Calculated properties

crystal & space group & system & theory & remark & result \\
\hline
H-passivated Si(001)-2×1 & - & neutral In atom on Si's site, cell area 2.36 nm² & HSE06-D3(BJ)//r2SCAN+rVV10 & its electronic state is in doubt; its k-points omit Γ, so the gap may be too wide & calculated gap of the thin slab with its surface states (with In in the top atomic layer) 0.47 eV; highest occupied level of the slab (with In in the top atomic layer, relative to vacuum) -5.34 eV; lowest unoccupied level of the slab (with In in the top atomic layer, relative to vacuum) -4.87 eV; calculated gap of the thin slab with its surface states (with In in the second atomic layer) 0.51 eV; highest occupied level of the slab (with In in the second atomic layer, relative to vacuum) -5.30 eV; lowest unoccupied level of the slab (with In in the second atomic layer, relative to vacuum) -4.80 eV \\
vapor-phase conversion of ZrCl4 and GeH3 into ZrCl3 and GeH3Cl by an abstraction mechanism & - & - & ωB97M-V//ωB97X-D3(BJ) & - & Eckart tunneling factor at the highest transition state (100 °C) 1; Eckart tunneling factor at the highest transition state (200 °C) 1; Eckart tunneling factor at the highest transition state (300 °C) 1; Eckart tunneling factor at the highest transition state (400 °C) 1 \\
gaseous IrH(SiHCl2)(hfac)(CO)2 & - & hfac: hexafluoroacetylacetonate & ωB97X-D3(BJ) & - & dipole moment 2.07 D \\
α-quartz SiO2(0001) at a coverage of 9.7 F nm⁻² & - & etch step (*O)SiF3 + ClF3(g) → *OClF2 + SiF4(g) (ClF3 breaking the last Si-O back bond; once the site has reacted with 1 HF), cell area 1.44 nm² & rev-vdW-DF2//r2SCAN+rVV10 & not checked against measurements; a better way to the gas may need less & desorption energy of the gaseous product 0.17 eV \\
gallium zinc oxide (amorphous, 1 Ga per 1 Zn) & - & O atom (of a hydroxyl; neighbours Ga at 1.93 Å (which has 5 O), Zn at 2.04 Å (5 O); H at 0.984 Å; 0.98 Å from the defect) at interstitial H (charge -1; as a hydroxyl; nearest metals Zn at 2.6 Å, Ga at 2.6 Å, Zn at 2.7 Å, Zn at 2.8 Å and Ga at 2.9 Å) & r2SCAN & not checked against measurements; a learned potential made the glass; metals trap two of the electrons; without the cell's charged background, about 0.2 eV higher per unit of positive charge; with the core hole its sign may differ & initial-state O 1s binding-energy shift (relative to its element's mean in the defect-free film) -0.35 eV; initial-state O 1s binding-energy shift (relative to the same atom without the defect) -0.63 eV \\
a free-standing (100) film of 8 cation layers cut from tetragonal (P42/nmc) Hf0.5Zr0.5O2 & - & indexed on a 3.6 × 3.6 × 5.2 Å cell, Hf and Zr in alternate planes, with 1 × (3 O replaced by 2 N) on each face per 37 Å² cell & r2SCAN on r2SCAN+rVV10 geometries & not checked against measurements & energy of the crystal that it was cut from relative to the bulk monoclinic (P21/c) phase 113.7 meV per cation \\
W & Im-3m & K on W's site & r2SCAN & - & Bader charge of K 0.39 e; magnetic moment of K 0 μB; relaxation volume 5.7 Å³; shortest K-W distance 2.81 Å \\
(OH + H)/AlN(10-10) at full coverage (one OH atop each surface Al, one H atop each surface N) & - & band of the Hf-Cl stretch of Cl bonded to Hf (2 modes per cell) at the reacting site after the step O-H* + HfCl4 → O-HfCl3* + HCl, 0.9 nm² surface cell & rev-vdW-DF2 & the product may have lower forms & mean length of the stretching bonds 2.381 Å \\
amorphous In-Ga-Zn-O (In:Ga:Zn = 3:1:1) & - & O atom (bonded to 1 In, 1 Ga and 2 Zn; to 1 In, 1 Ga and 1 Zn without the defect; 3.18 Å from the defect) at interstitial H (charge +1; as a hydroxyl; nearest metals Ga at 2.4 Å, In at 2.6 Å, In at 2.7 Å, Zn at 2.8 Å and In at 3.0 Å) & r2SCAN & such values missed their lab check; a learned potential made the glass & quadrupole coupling C_Q of ¹⁷O -3.92 MHz; field-gradient asymmetry η 0.59 \\
Si–O bond hydrolysis of SiH2(SiH3)–OH (Si cluster model) in water & - & 3 additional explicit water molecules, pure water, associative mechanism & ωB97M-V/SMD//B3LYP-D4 & this method missed its lab check & electronic energy of the reactant complex relative to the separated reactants -28.5 kJ/mol; electronic energy of the first transition state relative to the separated reactants (Si-O forms and 2 H transfers) 48.8 kJ/mol; electronic energy of the intermediate relative to the separated reactants (adduct) 45.1 kJ/mol; electronic energy of the second transition state relative to the separated reactants (Si-O breaks and 2 H transfers) 48.7 kJ/mol; electronic energy of the product complex relative to the separated reactants -29.2 kJ/mol \\
transition state for the gas-phase protolysis reaction WO2Cl2 + CH3CH2OH → WO2(CH3CH2O)Cl + HCl & - & singlet-state reaction & ωB97X-D3(BJ) & - & magnitude of the imaginary frequency 652 cm-1; total Hirshfeld charge on the first reactant's atoms -0.13 e \\
F/Si(100) at a coverage of 13.5 atoms/nm² (starting from the clean p(2×2) buckled-dimer surface) & - & one impact of a neutral 25 eV Xe atom, normal incidence, aimed 0.1 Å from the highest Si atom, on a line passing 1.30 Å from F 0.8 Å above the top and 1.50 Å from F 0.6 Å above the top, slab at 0 K, at the moment of greatest force on the projectile & r2SCAN molecular dynamics & the slab is thin for this impact; one trajectory, not a mean & depth of the projectile (below the host's highest atom, negative above it) -1.75 Å \\
first saddle point along the Si–O bond-breaking path for SiH(GeH3)2-OH (SiGe cluster model) + HF + H3O⁺ in water & - & 3 further explicit waters, etchant at 1 mol/L, its parts already together, associative path; at this point: Si-F forms and 3 H transfers & B3LYP-D4/C-PCM & - & Si-O distance (bond to the leaving group) 1.811 Å; magnitude of the imaginary frequency 181 cm-1; Si-F distance (forming bond) 2.361 Å; angle between the forming bond and the bond to the leaving group 173 degrees \\
bare (100) face of TiN & - & Cl atom (bonded to Si, and to Ti of the surface; one of 2 alike) of intact adsorbed SiCl2, θ = 0.86 nm⁻² & RPBE ΔSCF on r2SCAN+rVV10 geometries & its lab check passed, but had no case like this & core-level Cl 2p3/2 binding energy (from the Fermi level, calibrated to one measured line) 199.88 eV \\
bare (110) face of NiAl & - & C atom (in a molecule with no bond to the surface; bonded to H, 2 C and Pt; one of 4 alike) of intact adsorbed Pt(MeCp)Me3, θ = 1.08 nm⁻² & RPBE ΔSCF on r2SCAN+rVV10 geometries & its lab check passed, but had no case like this & core-level C 1s binding energy (from the Fermi level, calibrated to one measured line) 284.59 eV \\
C on O's site with added H near the interface of amorphous Al2O3 on β-Ga2O3(-201) & - & 0.8 Å into the β-Ga2O3 from interface 1 & HSE06 & one site in one model; shallow levels aren't counted; the passivant doesn't stay bonded at the defect; the defect moves or rebonds away from this site; includes a wider rearrangement of the stack & stable charge with the Fermi level at the VBM of β-Ga2O3 7 e; stable charge with the Fermi level at the CBM of β-Ga2O3 -1 e \\
indium zinc oxide (amorphous, 1 In per 1 Zn) & - & Zn atom (bonded to 5 O; 3.95 Å from the defect) at interstitial H (charge -1; as a hydroxyl; nearest metals Zn at 2.5 Å, Zn at 2.7 Å, In at 2.8 Å, In at 2.8 Å and In at 3.0 Å) & HSE06 on r2SCAN geometries & such values missed their lab check; a learned potential made the glass; it may ionize in a larger cell; metals trap two of the electrons, and in HSE06 such forms are almost never as stable as charge +1 & quadrupole coupling C_Q of ⁶⁷Zn -20.5 MHz \\
α-aluminum oxide & R-3c & vacancy–Zn complex (v_O–Zn_Al), charge +2, spin 1/2, about C1 symmetry, nucleus: Al with 6 O at 1.84 to 2.00 Å, 1.87 Å from the atom with the most spin & HSE06 & the isotropic part lacks core polarization & isotropic ²⁷Al hyperfine coupling a -11.3 MHz; axial ²⁷Al hyperfine coupling b (A∥ = a + 2b) -0.43 MHz \\
hexagonal tungsten carbide & P-6m2 & WC-type crystal, [0001] shear loading on (10-10), cell otherwise free to relax & r2SCAN & - & strain energy (at 15.1% shear strain) 205.8 meV/atom; strain energy (at 17.5% shear strain) 256.8 meV/atom \\
amorphous Si2N2O with NH2, OH and NH surface densities of 1.7, 3.4 and 3.4 nm⁻², respectively & - & etch step (*NH)2(*O)SiF + HF(g) + NH3(g) → (*NH)(*O)SiF2 + *NH2 + NH3(g) (HF breaking the Si-N back bond, with NH3 as the proton's relay), initial-state bond distances at the Si site: 1.59 Å to F, 1.64 Å to O, 1.69 and 1.71 Å to N, with the 1.71 Å bond breaking, surface cell of 1.18 nm² & transition-state theory on r2SCAN+rVV10 & this method missed its lab check on barriers; a higher saddle may lie on the way; a proton is already shared or passed in the adsorbed state; its edge-sharing tetrahedra may be unusually reactive; one patch of a glass that a learned potential made; one site of one small amorphous model; the surface is metastable, as it has a lower form & log10 of the rate constant of crossing the barrier in s⁻¹ (from the adsorbed state, 25 °C) 0.1; log10 of the rate constant of crossing the barrier in s⁻¹ (from the adsorbed state, 250 °C) 5.2; log10 of the rate constant of crossing the barrier in s⁻¹ (from the adsorbed state, 600 °C) 7.8 \\
a shorted capacitor of wurtzite Al0.67Sc0.33N (0001) between Pt(111) electrodes & - & 8 cation planes thick, ordered alloy with zigzag chains of the rarer cation, fcc Pt strained to fit the film, single domain, with 1/3 F added for each outermost cation at its top interface & LDA on r2SCAN+rVV10 geometries & not checked against measurements; an interface reacted & difference between the polarities in the two interfaces' mean electron barrier (polarized up minus down) -0.73 eV; energy difference between the polarities (polarized up minus down) -0.32 J/m² \\
Zr at the coincidence interface of Ru(0001) with N-terminated TiN(111) & - & one solute atom per 1.01 nm², matched at 16:13 surface cells, rotated by 13.9°, TiN strained by 0.3% and 0.3% & RPBE & the same calculation in r2SCAN missed its lab check; an idealized interface, with no sites tried inside the TiN & Rice-Wang change in the work of separation per solute atom (negative if embrittling) (solute on the Ru fracture surface) 1.29 eV \\
gallium zinc oxide (amorphous, 5 Ga per 1 Zn) & - & O atom (bonded to 2 Ga and 1 Zn; 3.25 Å from the defect) at interstitial H (charge -1; as a hydroxyl; nearest metals Ga at 2.3 Å, Ga at 2.3 Å, Zn at 3.0 Å, Ga at 3.0 Å and Ga at 3.1 Å) & LAK on r2SCAN geometries & such values missed their lab check; a learned potential made the glass; the structure isn't a minimum in HSE06; metals trap two of the electrons & quadrupole coupling C_Q of ¹⁷O 5.23 MHz \\
clean Ge(001)-(2×1) surface & - & reaction Bi (adatom) + Ge (top layer) → Bi (top layer) + Ge (adatom) (incorporation of an adatom), 2.56 nm² supercell & r2SCAN+rVV10 & not checked against measurements & incorporation energy (negative if favourable) -0.22 eV \\